Simulation summary

| formula | symmetry | system | functional | remark | result |
|---|---|---|---|---|---|
| PNO | #9 | -1.5% equibiaxial strain in (001) | vdW-DF-C09 | - | strain energy Es 0.964 meV per atom; ⟨σ∥⟩ (tension positive) -0.946 GPa |
| MoCs₂OCl₅ | #107 | - | DFT-PBEsol | - | minimum optical phonon frequency ω_min at the Γ point (imaginary modes negative) 19.77 cm⁻¹ |
| BiTlSe3 | R3m | - | r2SCAN+rVV10 | - | mh* (harmonic average over directions) 0.428 m₀ |
| SnCdAg₂Se₄ | #121 | - | DFT-PBEsol | - | second-order elastic constant C44 19.40 GPa; ν (Hill average) 0.384; longitudinal wave velocity of the polycrystalline aggregate 3.509 km/s; aggregate shear-wave velocity VS 1.526 km/s; elastic-constant Debye temperature TD 170.5 K |
| Ga₂In₂Se₂STe | #8 | - | PBE0 | - | calculated VBM–CBM gap 1.87 eV |
| LiLuS2 | I41/amd | - | DFT-HSE06 | - | calculated VBM–CBM gap 2.99 eV |
| Ni₂IrCoW₂Si₆ | #42 | - | PET-OMat-S (machine-learned potential) | - | incompressibility 172 GPa |
| SbGa₃NAs₃ | #6 | - | OFR2 | - | density of states N(E) averaged over approximately EF ± 0.2 eV 0.142 states/eV per atom |
| FeNb₂ | #164 | at 2.5 GPa | SevenNet-l3i5 (machine-learned potential) | doubtful: it relaxed to a cell whose proportions differ from the given one's by over 8% | V/N 15.2 Å³ per atom |
| OsCsF₆ | #166 | shear strain of +1.2% between the [11̄00] and [112̄0] directions | HSE12s | - | calculated VBM–CBM gap 4.34 eV |
| A15 V3Ge | Pm-3n | -1.5% uniaxial strain along [001], other dimensions held | DFT-r2SCAN | - | minimum optical phonon frequency ω_min at the Γ point (imaginary modes negative) 116.4 cm⁻¹ |
| ZnMgLi₂As₂ | #115 | - | DFT-r2SCAN | - | mh* (harmonic average over directions) 0.242 m₀ |